Compound; Space group; System; Method; Remark; net magnetization [Bohr magnetons per atom]; expt.
Fe3Co2; R-3m; (0001) surface plane, d_slab = 12.3 Å; LDA; -; 2.17; -
bcc Fe; Im-3m; -; PW91; -; 2.08; saturation moment per atom = 2.2 μB (bcc, 0 K)
TiAu2; I4/mmm; (100) surface plane, d_slab = 8.5 Å; PBE; -; 0.18; -
B31 MnP; -; -; PBE; -; 0.70; saturation moment per atom = 0.6 μB
D019 Fe3Ge; -; (0001) surface plane, d_slab = 6.2 Å; LDA; -; 1.54; -
KMnS2; C2/c; (001) surface, 9.7 Å film; RPBE+U; -; 1.00; -
Be3Mn; Pm-3m; (111) surface plane, d_slab = 9.3 Å; LDA; -; 0.01; -
Ni2Cu; I4/mmm; (100) surface plane, d_slab = 3.7 Å; PBE; -; 0.45; -
perovskite CaMnO3; Pnma; (100) surface plane, d_slab = 10.7 Å; r²SCAN; not the ground state; 0.60; -
CoNi3B2; Fmm2; -; PBE; -; 0.15; -
CdCl2-type CoCl2; -; ultrathin sheet, 4 ML; PBE+U; -; 1.00; -
RuCoNi2PtAl5; Amm2; -; PBEsol; -; 0.09; -
CoNiCu; Imm2; (010) surface plane, d_slab = 8.8 Å; PBEsol; -; 0.78; -
CoCu; P-6m2; -; PBEsol; -; 0.79; -
Mn2Au5; C2/m; (100) surface plane, d_slab = 13.5 Å; PBEsol; -; 1.22; -
CoFe; R-3m; -; PBE; -; 2.08; CoFe (Pm-3m): saturation moment per atom = 2.5 μB (0 K)